Simulation summary

| Crystal | Functional | Interface spacing [angstrom] |
|---|---|---|
| CuAu(101) on TeO2(100) (paratellurite structure) | r2SCAN+rVV10 | 2.52 |
| M′-fergusonite-structured YTaO₄(1̄11) with an Au(001) overlayer | r2SCAN+rVV10 | 2.09 |
| W(110) on Li3PO4(110) (lithiophosphate structure) | r2SCAN+rVV10 | 2.37 |
| fluorite-structured CaF₂(110) with a Sr(111) overlayer | r2SCAN+rVV10 | 2.40 |
| β-YF3-structured YF₃(010) with a Pb(111) overlayer | r2SCAN+rVV10 | 3.07 |
| CuAu(101) on KBr(001) (rock salt structure) | r2SCAN+rVV10 | 2.90 |
| Ga₂O₃(100) (β-gallia type) with a Cr(110) overlayer | r2SCAN+rVV10 | 1.95 |
| B-type pentoxide-structured Nb₂O₅(100) with a Re(0001) overlayer | r2SCAN+rVV10 | 1.46 |
| Fe(110) on HfO2(210) (polar orthorhombic hafnia structure) | r2SCAN+rVV10 | 1.54 |
| Mo(110) on ZrSiO4(101) (zircon structure) | r2SCAN+rVV10 | 2.15 |
| fluorite-structured SrF₂(110) with a Ga(010) overlayer | r2SCAN+rVV10 | 2.68 |
| berlinite-structured AlPO₄(101̄2) with a Ni(111) overlayer | r2SCAN+rVV10 | 1.81 |
| fluorite-structured SrF₂(110) with a Nb(110) overlayer | r2SCAN+rVV10 | 2.39 |
| B-type pentoxide-structured Ta₂O₅(111) with a Ni(001) overlayer | r2SCAN+rVV10 | 1.43 |
| HfO₂(111) (baddeleyite type) with a Sn(100) overlayer | r2SCAN+rVV10 | 2.28 |
| fluorite-structured BaF₂(110) with a Nb(110) overlayer | r2SCAN+rVV10 | 2.22 |